Computed values

Neutral oxygen at an interstitial site in Hf6ScN8 [Fm-3m, cubic] (supercell of 30 atoms) was studied in MVS, where its density of electronic states g(E) within roughly 0.4 eV on either side of the Fermi level equals 0.134 states/eV per atom.
Within HSE06, gold at the iridium position in Al3CuIr2Hf3 [P31m, trigonal] (sublattice concentration 1/6) is found to have a density of electronic states g(E) within roughly 0.4 eV on either side of the Fermi level of 0.186 states/eV per atom.
Silver at the palladium position in Zn3Pd2PtZr3 [P31m, trigonal] (sublattice concentration 1/6) was studied in HSE06, where its density of electronic states g(E) within roughly 0.4 eV on either side of the Fermi level equals 0.532 states/eV per atom.
Yttrium at the zirconium position (site 2 of 3) in TiZr3Sb2As2 [P3m1, trigonal] (sublattice concentration 1/12) was studied in rev-vdW-DF2, where its density of electronic states g(E) within roughly 0.4 eV on either side of the Fermi level equals 0.431 states/eV per atom.
SrAg3Ga [I4mm] was studied in HSE06, where its density of electronic states g(E) within roughly 0.4 eV on either side of the Fermi level equals 0.378 states/eV per atom.
Within r2SCAN+SOC, neutral antisite silicon on the rhodium sublattice (11-fold site) in Rh5NbSi [P4/mmm, tetragonal] (supercell of 28 atoms) is found to have a density of electronic states g(E) within roughly 0.4 eV on either side of the Fermi level of 0.619 states/eV per atom.
Within HISS, the neutral potassium vacancy (site 1 of 2) in PbTa2K3O9 [P-3m1, trigonal] (supercell of 30 atoms) is found to have a density of electronic states g(E) within roughly 0.4 eV on either side of the Fermi level of 0.452 states/eV per atom.
TaVCdBr6 [Cm] was studied in rev-vdW-DF2, where its density of electronic states g(E) within roughly 0.4 eV on either side of the Fermi level equals 0.381 states/eV per atom, its spin polarisation near the Fermi level equals 49.06 % and its highest spin magnetic moment among all atomic sites equals 0.806 μ_B.